DFT results

r²SCAN run on Sr2Gd5As3Te4 in I4/mmm finished: cell volume per atom = 30.0 Å³/atom
r²SCAN run on ClLaN2Sr2 in P-3m1 finished: bulk modulus B = 71 GPa
r²SCAN run on KV5Se8 in C2/m, (20-1) surface finished: ionization potential = 3.75 eV
r²SCAN run on BNb in I4_1/amd, (112) surface plane, slab: large finished: H adsorption energy (r2SCAN) = -0.58 eV, N adsorption energy (r2SCAN) = -2.24 eV, E_ads(H) − E_ads(N) (r2SCAN) = 1.66 eV
r²SCAN run on CuIrNi6 in P4/nmm finished: elastic shear modulus = 101 GPa, E = 264 GPa
HSE run on Ba2BiO6V in Cmc2_1 finished: calculated minimum direct band gap = 4.03 eV
r²SCAN run on CCa2HfN2O2Y2 in I4/mmm finished: elastic shear modulus = 115 GPa, E = 277 GPa
r²SCAN run on AsInMgTe in R3m finished: volumetric mass density = 4.59 g/cm3, E_hull (compound itself excluded from the hull) = 54 meV per atom, energy of cohesion = 2.98 eV per atom
r2SCAN+rVV10 run on Br9CaCs3Sn2 in Ima2 finished: formation energy from the elements = -1.65 eV per atom
HSE run on GdO24Sc14Ti in P1 finished: calculated minimum direct band gap = 2.56 eV
r2SCANh run on KNaCu2TeS in Pmmn finished: net magnetization = 0.00 Bohr magnetons per atom
r2SCAN+D4 run on Ta2Sb3Se2S2 in P-1, (001) surface finished: electron work function = 5.81 eV
r2SCAN+U run on CaLaNiO6Ta in P2_1 finished: net magnetization = 0.00 Bohr magnetons per atom
r2SCAN+U ΔSCF, scaled to measurement run on Ca3CuLi8N12P3Sr3 in P2_1 finished: estimated lowest 4f→5d absorption energy of Ce³⁺ = 1.65 eV
r2SCANh run on AgLa12O28Ta3 in P2/m finished: bandgap calculated with spin–orbit coupling (SOC) = 1.33 eV, volumetric mass density = 7.03 g/cm3, E_hull (compound itself excluded from the hull) = 46 meV per atom
r²SCAN run on Si29Te in I-4 finished: elastic shear modulus = 44 GPa, E = 113 GPa